compound  system  theory  remark  result
near-interface dangling-bond defect on a C atom bonded to three Si atoms, in SiO2 on the polar (0001)/(000-1) surfaces of 4H-SiC  0.8 Å into the 4H-SiC from interface 2, the C face, (000-1), of 4H-SiC against SiO2, total charge 0, reaction: C-H + H2O → C-OH + H2  r2SCAN+rVV10  one path at one site in one model; the reactants have a lower arrangement; not checked against measurements  energy of the initial state relative to the neutral passivated site alone and H2O in the gas -0.29 eV
SiO2/Si0.75Ge0.25(001) strained to Si  Si dangling bond (backed by two Si and one Ge, a centre of the Pb family) near the interface, 0.9 Å into the Si0.75Ge0.25 from interface 1, total charge 0, reaction: Si-Cl + H2O → Si-OH + HCl  HISS  one path at one site in one model; not checked against measurements  energy of the initial state relative to the neutral passivated site alone and H2O in the gas 0.28 eV; energy of the transition state relative to the neutral passivated site alone and H2O in the gas 1.00 eV; energy of the final state relative to the neutral passivated site alone and H2O in the gas 0.73 eV
germanium dangling bond back-bonded to three germanium atoms near the interface of GeO2 with Ge(001)  0.9 Å into the Ge from interface 1, total charge 0, reaction: Ge-H + H2O → Ge-OH + H2  r2SCAN+rVV10  one path at one site in one model; not checked against measurements  energy of the initial state relative to the neutral passivated site alone and H2O in the gas -0.38 eV; energy of the transition state relative to the neutral passivated site alone and H2O in the gas 1.37 eV
unsaturated Si bond on an Si atom bonded to one Ge, one O and one Si near the interface of HfO2/SiO2 on Si0.75Ge0.25(001) with the in-plane lattice constant of Si  0.6 Å into the Si0.75Ge0.25 from interface 1, the upper (001) face of Si0.75Ge0.25 against SiO2, total charge 0, reaction: among the atoms of Si-Cl + H2O, a step that breaks Si-Cl and O-H and forms Si-O, Hf-Cl and O-H  HISS  one path at one site in one model; not checked against measurements  energy of the initial state relative to the neutral passivated site alone and H2O in the gas 0.28 eV; energy of the final state relative to the neutral passivated site alone and H2O in the gas -1.90 eV